- CdHg4SSe4 (space group Imm2), neutral Se vacancy (site 2 of 4), 30-atom cell: HSE06 calculated largest spacing between adjacent energy levels near the Fermi level 1.108 eV, calculated E_LUMO − E_HOMO 1.108 eV
- orthorhombic Cd3HgS2Te2 (space group #38), Bi_Hg, sublattice concentration 1/4: r²SCAN calculated largest spacing between adjacent energy levels near the Fermi level 0.871 eV, calculated E_LUMO − E_HOMO 0.000 eV